Simulation summary

compound	symmetry	case	method	result
cubic BaFeO₃	Pm-3m, no. 221	-	PBEsol+DMFT	largest long-lived d-shell local moment in the paramagnetic state 3.815 Bohr magnetons; highest instantaneous on-site magnetic moment of the d electrons 3.969 Bohr magnetons
Ti3Pt3Ge2Si	Imm2	-	PBEsol+DMFT	largest long-lived d-shell local moment in the paramagnetic state 0.042 Bohr magnetons; highest instantaneous on-site magnetic moment of the d electrons 1.574 Bohr magnetons
Pt2NiAl3	R3m	-	PBEsol+DMFT	largest long-lived d-shell local moment in the paramagnetic state 0.150 Bohr magnetons; highest instantaneous on-site magnetic moment of the d electrons 1.032 Bohr magnetons; quasiparticle mass enhancement 1.291
Ti₄TaCrSi₄	P3m1, no. 156	-	PBEsol+DMFT	largest long-lived d-shell local moment in the paramagnetic state 1.261 Bohr magnetons; highest instantaneous on-site magnetic moment of the d electrons 2.342 Bohr magnetons; quasiparticle mass enhancement 1.443
LiNi₂IO₆	R3, no. 146	-	PBEsol+DMFT	largest long-lived d-shell local moment in the paramagnetic state 1.892 Bohr magnetons; highest instantaneous on-site magnetic moment of the d electrons 1.924 Bohr magnetons
B20 MnSi	P213	+1% biaxial strain in the (110) plane, other dimensions held	PBEsol+DMFT	largest long-lived d-shell local moment in the paramagnetic state 0.719 Bohr magnetons; highest instantaneous on-site magnetic moment of the d electrons 1.989 Bohr magnetons; quasiparticle mass enhancement 1.880
TiMn2Se6	P-3m1	-	PBEsol+DMFT	largest long-lived d-shell local moment in the paramagnetic state 2.985 Bohr magnetons; highest instantaneous on-site magnetic moment of the d electrons 3.255 Bohr magnetons
MnPdSeS3	Cm	+0.8% uniaxial strain along [010]	PBEsol+DMFT	largest long-lived d-shell local moment in the paramagnetic state 3.221 Bohr magnetons; highest instantaneous on-site magnetic moment of the d electrons 3.454 Bohr magnetons